wurtzite BeO [P63mc, hexagonal], Cl_i migration, path: the lowest for long-range travel, charge -1 | DFT-PBEsol (remark: a rival form or path lies close; not checked against measurements) | lowest principal value of the saddle's elastic dipole less the ground state's orientation average (positive if it expands the crystal): -5.4 eV | middle principal value of the saddle's elastic dipole less the ground state's orientation average (positive if it expands the crystal): -2.6 eV | highest principal value of the saddle's elastic dipole less the ground state's orientation average (positive if it expands the crystal): 12.7 eV
monoclinic ZrO2, migration of the Nb_Zr–V_Zr pair, path: the lowest for long-range travel along one line, charge -3 | DFT-HSE06 (remark: a rival form or path lies close; not checked against measurements) | lowest principal value of the saddle's elastic dipole less the ground state's orientation average (positive if it expands the crystal): -7.5 eV | middle principal value of the saddle's elastic dipole less the ground state's orientation average (positive if it expands the crystal): 8.9 eV | highest principal value of the saddle's elastic dipole less the ground state's orientation average (positive if it expands the crystal): 13.6 eV